First-principles data

- NH overlayer on Ir(211), cell cross-section 1.09 nm^2: rev-vdW-DF2 work function Φ at 14.6 nm⁻² 3.51 eV, average Bader charge per adsorbate at a coverage of 14.6 nm⁻² -0.54 e, work function Φ at 16.4 nm⁻² 3.16 eV, average Bader charge per adsorbate at a coverage of 16.4 nm⁻² -0.55 e
- atomic N adsorbed on Si-terminated RhSi(011) (MnP structure type, axes b < a < c), cell cross-section 1.58 nm^2: rev-vdW-DF2 (remark: the surface itself rearranges) work function Φ at 10.1 nm⁻² 5.57 eV, average Bader charge per adsorbate at a coverage of 10.1 nm⁻² -1.72 e
- N(CH3)2-covered Al/Rh-terminated RhAl(110), cell cross-section 1.01 nm^2: rev-vdW-DF2 (remark: at best metastable in rev-vdW-DF2; a forced packing, past saturation; may be far too high, as forms that rebuild the surface were set aside) work function Φ at 7.9 nm⁻² 3.66 eV, average Bader charge per adsorbate at a coverage of 7.9 nm⁻² -0.69 e
- coherently strained Ti on Au(100), 3 ML film: r2SCAN+rVV10 work function, φ 4.11 eV, shortest interfacial bond length to substrate Au 2.80 Å, q_Bader per atom (first layer) 0.53 e, size of the outermost atomic layer's Hirshfeld spin moment, per atom 1.09 μB, surface d-band center vs. E_F, top layer 1.20 eV
- coherently strained Ir on Cu(100), 1 ML: r2SCAN+rVV10 work function, φ 5.81 eV, shortest interfacial bond length to substrate Cu 2.65 Å, q_Bader per atom (first layer) -0.19 e, size of the outermost atomic layer's Hirshfeld spin moment, per atom 0.00 μB, surface d-band center vs. E_F, top layer -2.27 eV
- initially unpassivated aluminum (110) surface with nitrogen adsorbed to an areal density of 4.4 atoms/nm², 0.90 nm^2 surface supercell: rev-vdW-DF2//r2SCAN+rVV10 (remark: a rebuilt layer, which a real surface needn't reach; r2SCAN+rVV10 missed its lab check on level shifts) electronic work function 3.88 eV, Φ(modified) − Φ(unmodified) -0.38 eV
- niobium arsenide (NbAs) (#109), free-standing 0.45 nm thick (112) film, 4-atomic-layer slab, asymmetrically terminated, topmost layer Nb: RPBE on rescaled r2SCAN geometries (remark: this method missed its lab check on elements' work functions; counted from a Fermi level inside its gap) work function Φ averaged over both faces 4.41 eV
- adlayer of RuCp on Ru(10-11), cell cross-section 1.59 nm^2: rev-vdW-DF2 work function Φ at 0.6 nm⁻² 4.67 eV, average Bader charge per adsorbate at a coverage of 0.6 nm⁻² 0.12 e, work function Φ at 1.3 nm⁻² 4.38 eV, average Bader charge per adsorbate at a coverage of 1.3 nm⁻² 0.08 e, work function Φ at 1.9 nm⁻² 4.22 eV, average Bader charge per adsorbate at a coverage of 1.9 nm⁻² 0.04 e